Computed values

crystal  system  theory  Ga-As Wiberg bond order (bond to the leaving group)  intrinsic atomic orbital charge on the central Ga [e]  intrinsic atomic orbital charge on the leaving As [e]  Ga-F Wiberg bond order (forming bond)
1st TS of Ga-As scission in GaAs wet etching (etchant HF, water solvent, cluster model Ga(OH)2(H2O)-AsH2)  6 further explicit waters, etchant at 1 mol/L, a path on which the metal first binds the new group; at this point: Ga-F forms  ωB97M-V/SMD//B3LYP-D4  0.98  1.05  -0.12  0.20